Calculated properties

With r2SCAN+rVV10, we obtain for a Hf atom (bonded to 3 N and 5 C) of intact adsorbed HfCp(NMe2)3 on clean NiSi(010) (Pnma setting, b the shortest axis) (coverage 0.44 per nm²) (remark: the thin slab distorts; the surface is metastable, as it has a lower form) a min. Hf-N bond distance of 2.03 Å, a d_max(Hf–N) of 2.26 Å, a min. Hf-C bond distance of 2.54 Å, a d_max(Hf–C) of 2.58 Å and a height relative to the topmost heavy atom of the surface before adsorption of 3.0 Å.